First-principles data

| Compound | Case | Functional | Remark | Core-level Hf 4f7/2 binding-energy shift (relative to Hf bonded to 4 N in gaseous Hf(NMe2)4) [eV] |
|---|---|---|---|---|
| hydroxylated monoclinic HfO$_{2}$ (-111) facet with 2.3 terminal OH and 2.3 μ-OH groups per nm² | Hf atom (in C2H7HfNO; bonded to O and N, and to 3 O of the surface) of the adsorbed product of the step (O)2Hf(NMe2)2* + H2O → (O)2Hf(NMe2)(OH)* + HNMe2 (earlier: Hf(NMe2)4 binds at O-H and loses NMe2 as HNMe2, then the grafted group loses NMe2 as HNMe2 to another O-H), surface coverage 0.76 nm⁻² | HSE06 ΔSCF on r2SCAN+rVV10 geometries | not checked against measurements; the product may have lower forms; less sure for a transition metal in a compound | 0.75 |